Calculated properties

compound	symmetry	system	method	remark	result
aqueous conversion of [VCl2(OH)(H2O)3]⁺ (octahedral, doublet) to [VCl2(OH)(H2O)2]⁺ (trigonal bipyramidal, doublet)	-	balanced by liquid water	ωB97M-V/SMD//B3LYP-D4 with no outer waters	not checked against measurements	change in standard Gibbs free energy at 25 °C 23.4 kJ mol⁻¹
gas-phase ligand exchange between Al(CH₃)₃ and AlH₃ to form AlH(CH₃)₂ and AlH₂(CH₃)	-	-	ωB97M-V//ωB97X-D3(BJ)	not checked against measurements	H(products) − H(reactants) at 298 K -0.6 kJ mol⁻¹; Δ_rG(100 °C, 1 bar) -10.7 kJ mol⁻¹; Δ_rG(200 °C, 1 bar) -13.5 kJ mol⁻¹; Δ_rG(300 °C, 1 bar) -16.2 kJ mol⁻¹; Δ_rG(400 °C, 1 bar) -18.9 kJ mol⁻¹
the gas-phase dissociative ionization e⁻ + acnac → CH3CCHC(O)CH3 + NMe⁺ (rearranged) + 2 e⁻	-	parent molecule: the neutral radical of the 4-methylamino-3-penten-2-onato ligand	PBE0-D3(BJ)//ωB97X-D3(BJ)	not checked against measurements	thermochemical threshold at 0 K 11.66 eV
S monomer on Mo(110)	-	-	RPBE	not checked against measurements	adatom adsorption energy, E_ads = E(slab+atom) − E(slab) − E(atom) -5.739 eV
Ge-Si bond oxidation in an aqueous medium with HO₂⁻ as the oxidant (SiGe represented by a GeH₂(OH)-SiH₃ cluster)	-	3 further explicit waters, etchant at 1 mol/L, multistep oxidation	PBE0-D3(BJ)/SMD//B3LYP-D4	this method missed its lab check; ωB97M-V's barriers for Ge and SiGe are far above those from measured etch rates	Δ‡G at 25 °C (greatest increase from the reactants or any preceding local minimum) 28.7 kJ mol⁻¹; per-bond log10 TST rate (rate in s⁻¹) for 1 M etchant at T = 25 °C 7.8
Li/Hf co-substituted wurtzite GaN with cation-site fractions of 12.5% Li and 25% Hf	-	stress-free, one quasi-random Ga30Hf12Li6N48 cell	r2SCAN+rVV10	not checked against measurements	c-axis longitudinal speed of sound under open-circuit conditions 5.54 km/s
zincite (zinc(II) oxide)	-	F replacing O adjacent to a missing Zn atom (F(O)–v(Zn)), charge 0, spin 1/2, about C1 symmetry, nucleus: F with 3 Zn at 2.04 to 2.06 Å, part of the defect, 3.65 Å from the atom with the most spin	r2SCAN on HSE06 geometries	in a test radical the isotropic part was over 25% off the all-electron value	¹⁹F isotropic hfc constant -2.20 MHz; b(¹⁹F) in A∥ = a + 2b 1.74 MHz
amorphous multicomponent oxide with In, Ga and Zn cations in a mole ratio of 2:1:1	-	In atom (neighbours O at 2.03, 2.11, 2.13 and 2.38 Å; nearest metal In at 3.14 Å; 1.42 Å from the defect) with the most spin in its sphere at an O vacancy (charge +1; the missing O was bonded to 3 In and 1 Zn; nearest metals In at 1.4 Å, In at 2.5 Å, In at 2.6 Å, Zn at 2.6 Å and Zn at 3.6 Å)	LAK on r2SCAN geometries	a learned potential made the glass; it may ionize in a larger cell; this form is never the stable one in HSE06	site-projected s spin magnetisation (PAW sphere) 0.131 electrons; n_p↑ − n_p↓ within the atomic PAW sphere 0.056 electrons; d-projected spin population within the atomic PAW sphere -0.003 electrons
amorphous multicomponent oxide with In, Ga and Zn cations in a mole ratio of 5:1:6	-	O atom (neighbours Zn at 2.12 Å (which has 5 O), In at 2.13 Å (4 O), In at 2.15 Å (4 O); 2.11 Å from the defect) at an O vacancy (charge +1; the missing O was bonded to 2 In and 2 Zn; nearest metals Zn at 2.0 Å, In at 2.0 Å, In at 2.1 Å, Zn at 2.2 Å and Zn at 3.1 Å)	LAK on r2SCAN geometries	a learned potential made the glass; it may ionize in a larger cell; this form is never the stable one in HSE06	site-projected s spin magnetisation (PAW sphere) 0.006 electrons; n_p↑ − n_p↓ within the atomic PAW sphere 0.070 electrons
indium gallium zinc oxide (InGaZnO₄)	P2/m	F replacing O adjacent to interstitial F (F(O)–Fᵢ), Ga and Zn ordered in rows, charge +2, spin 1, on the O site with 2 Ga and 2 Zn at a mean 1.99 Å, about C1 symmetry, nucleus: Zn with 5 O at 1.96 to 2.13 Å, 5.05 Å from the atom with the most spin	PBEsol on HSE06 geometries	the defect's images may have set the spin's place; the isotropic part lacks core polarization	isotropic part of the zinc-67 hyperfine coupling -8.83 MHz; axial hyperfine parameter b(⁶⁷Zn) (where A∥ = a + 2b) 1.54 MHz
dissociative electron attachment to gas-phase SiO producing Si⁻ and O	-	-	PBE0-D3(BJ)//ωB97X-D3(BJ)	not checked against measurements	thermochemical threshold at 0 K 6.38 eV
Na + Ag system (two neutral atoms in free space)	-	lowest electronic state found, relative to the separate atoms	scalar-relativistic LDA	not checked against measurements	pair interaction energy at an interatomic distance of 1.8 Å 0.925 eV; pair interaction energy at an interatomic distance of 2 Å -0.804 eV; pair interaction energy at an interatomic distance of 2.2 Å -1.592 eV
SiCl₄ adsorbate on a bare germanium (100) substrate, p(2×2) buckled-dimer surface	-	coverage 0.78 per nm², intact	r2SCAN+rVV10	this method missed its lab check; at best metastable, as a reacted form is lower in r2SCAN+rVV10	ΔE_ads (negative means binding) -0.44 eV
oxygen vacancy in amorphous gallium–zinc oxide (Ga:Zn atomic ratio 1:1)	-	-	HISS	a learned potential made the glass; not checked against measurements	σ of ε(+2/0) over sites 0.48 eV; SD of the (+2/0) CTL over sites, with any downhill hop taken in both charge states 0.39 eV; σ of ε(+2/0) over sites, both charges on the same site 0.39 eV
Ge + I system (two neutral atoms in free space)	-	lowest electronic state found, classical scattering by the repulsive part of the potential, by centre-of-mass energy	scalar-relativistic MP2	not checked against measurements	transport cross section at 100 eV 4.85 Å²; transport cross section at 300 eV 3.03 Å²
densified glassy SiO₂	-	one HF molecule	r2SCAN+rVV10	not checked against measurements; the glass is a bond-switching model	solution energy E_sol at the lowest-energy site (gas-phase reference, negative = bound, median over 5 simulation cells) -0.49 eV; median solution energy over 5 cells with zero-point correction (most favourable site in each, relative to the free gas, negative if bound) -0.41 eV
SiCl2 adsorbed on Si-terminated ZrSi2(021) (axes c < a < b)	-	-	detailed balance with unit sticking on rev-vdW-DF2	this method missed its lab check on binding energies	log10 of the rate constant for desorption in s⁻¹ at 200 °C -7.0; log10 of the rate constant for desorption in s⁻¹ at 300 °C -2.9; log10 of the rate constant for desorption in s⁻¹ at 400 °C 0.0
Cl⁻ + TaCl₃(NH₂) dissociation channel of isolated TaCl₄(NH₂)⁻	-	-	ωB97M-V//ωB97X-D3(BJ)	not checked against measurements	dissociation energy at 0 K 2.57 eV
bare Ag(111) surface	-	ordered monolayer of the phosphonic acid C4H11O3P (R-PO(OH)2 → RPO3H* + ½ H2, R = butyl), 3.47 molecules per nm², 1 per cell	r2SCAN+rVV10 on rev-vdW-DF2 geometries	this kind of calculation missed its lab check; such changes were mostly too negative	ΔΦ -0.57 eV
amorphous multicomponent oxide with In, Ga and Zn cations in a mole ratio of 1:3:2	-	O atom (bonded to 2 Ga and 1 Zn; 3.62 Å from the defect) at an O vacancy holding two H (charge +2; as one H on metal and a hydroxyl; the missing O was bonded to 2 In and 1 Ga; nearest metals Ga at 1.9 Å, In at 2.1 Å, In at 2.2 Å, Ga at 3.2 Å and Ga at 3.2 Å)	DFT (r2SCAN)	not checked against measurements; a learned potential made the glass; without the cell's charged background, about 0.2 eV higher per unit of positive charge; with the core hole its sign may differ	initial-state oxygen 1s core-electron binding energy minus its mean value in the film without defects 0.52 eV; initial-state O 1s core-level binding energy shift relative to the same atom in the defect-free structure 0.17 eV
clean W(110) surface	-	(cyclopentadienyl)trimethoxohafnium adsorbed on a full inhibitor layer of (dimethylamino)trimethylsilane (bound by SiMe3(NMe2) → SiC5H14N* + ½ H2; 2.0 per nm²), less one molecule per cell,, 1.48 nm² cell	r2SCAN+rVV10	not checked against measurements	energy of molecular adsorption, with negative values meaning bound -3.25 eV
wurtzite Al0.75Sc0.25N with Zn on 2.08% of the cation sites and O on 2.08% of the anion sites	-	stress-free, one quasi-random Al35Sc12ZnN47O cell, uniform polarization reversal through the layered hexagonal structure	DFT-LDA	not checked against measurements	polarization switching barrier 90.4 meV per formula unit; energy of the switched state referenced to the as-built state, dopants staying on the same sites 10.1 meV per formula unit
c-boron monoarsenide	-	Hf replacing B (Hf(B))	DFT (r2SCAN)	this charge state isn't settled	distance between Hf and its nearest neighbor As in the +1 charge state 2.36 Å; distance of the Hf atom from the lattice site, charge +1 1.05 Å; distance between Hf and its nearest neighbor B in the 0 charge state 2.36 Å; distance of the Hf atom from the lattice site, charge 0 1.53 Å; distance between Hf and its nearest neighbor B in the -1 charge state 2.18 Å; distance of the Hf atom from the lattice site, charge -1 1.95 Å
monoclinic hafnium dioxide	-	Sn replacing Hf adjacent to an O self-interstitial (Sn(Hf)–Oᵢ), charge +1, C1 symmetry, local vibrational mode: the only one, mainly a stretch of O-O	DFT (r2SCAN)	-	fraction of the mode's kinetic energy on one O atom 1.40 Å from the defect O atom 0.53; mode kinetic energy fraction on the defect O 0.44
nickel (Ni)	Fm3̄m	Co substitutional (Co(Ni))	DFT (PBEsol)	the same calculation in RPBE missed its lab check	relaxation volume 0.0 Å^3; biaxial strain coefficient of the formation energy, (111) plane, tensile strain positive -1 meV/%; strain derivative of the defect formation energy under uniaxial tension along [100] 0 meV/%
zinc-blende GeSi	-	Fe replacing Ge (Fe(Ge)), ordered model, charge -1, 1 unpaired electron, no free-carrier scattering	r2SCAN + T-matrix and Boltzmann transport	this method missed its lab check on dopants that give free carriers; leaves out scattering by the defect's spin or reorientation; rough, as its electronic state depends on the k-points; the real, disordered material conducts heat much less well	lattice thermal conductivity at room temperature for a defect concentration of 1 × 10¹⁷ cm⁻³ 124 W/m-K; 300 K lattice thermal conductivity at a defect density of 1E18 cm-3 108 W/m-K; lattice thermal conductivity at room temperature for a defect concentration of 1 × 10¹⁹ cm⁻³ 73.3 W/m-K; lattice thermal conductivity at room temperature for a defect concentration of 1 × 10²⁰ cm⁻³ 29.5 W/m-K; phonon heat conductivity for 1 × 10²¹ defects per cubic centimeter at room temperature 7.16 W/m-K
gas-phase dissociation CMe4 → tBu + CH3	-	parent molecule: neopentane	PBE0-D3(BJ)//ωB97X-D3(BJ)	not checked against measurements	bond dissociation energy at 0 K 3.47 eV
gas-phase electron-impact dissociative ionization InH₃(AsH₃) + e⁻ → AsH₃⁺ + InH₃ + 2e⁻	-	-	CCSD(T)//ωB97X-D3(BJ)	not checked against measurements	thermochemical threshold at 0 K 10.00 eV
gas-phase ion-pair formation e⁻ + InMe2(nPr) → InMe(nPr)⁺ + CH3⁻ + e⁻	-	-	B2GP-PLYP-D3(BJ)//ωB97X-D3(BJ)	not checked against measurements	thermochemical threshold at 0 K 8.29 eV
*CH₂NC → *CH₂ + *CN on β-Mo₂N(001) (Mo/N-terminated)	-	-	harmonic transition-state theory on r2SCAN+rVV10//rev-vdW-DF2	the same calculation in rev-vdW-DF2 missed its lab check on barriers	log10 of the site-normalized backward rate constant in s⁻¹ at unit coverages, 300 °C -2.0
bare GaAs(110) surface	-	C atom (in C2H5; bonded to 2 H and C, and to Ga of the surface) of reacted ZnEt2 (split into C2H5Zn (on As) and C2H5 (on Ga)), coverage 0.74 per nm²	HSE06 ΔSCF on r2SCAN+rVV10 geometries	its lab check passed, but had no case like this; other products may be lower	C 1s XPS binding energy referred to the vacuum level of the surface before adsorption and calibrated to a single measured peak 288.11 eV
otherwise H-covered Si(001)-2×1 with rebonded SB steps	-	reaction Ge2H6(g) → Ge2H5* + H* (dissociative adsorption) at two neighbouring rebonded atoms at a step's foot (bare Si and bare Si), 4.73 nm² cell	r2SCAN+rVV10	the saddle may be that of another motion	d(Ge–Si) at the TS (bond formed) 3.47 Å; d(H–Si) at the TS (bond formed) 1.70 Å; d(Ge–H) at the TS (bond cleaved) 1.69 Å; lower bound on the TS imaginary frequency 24 1/cm